Computed values

Sb2O2(SO4) [C2]
functional: HSE
computed Eg (direct): 5.52 eV

monoclinic Hf3Cl10 [#8]
functional: r2SCAN+rVV10
computed Eg (direct): 0.39 eV

Li2SO4·H2O [P1]
functional: GGA-PBEsol
computed Eg (direct): 5.79 eV

triclinic HgSO3F [#2]
functional: HSE
computed Eg (direct): 4.87 eV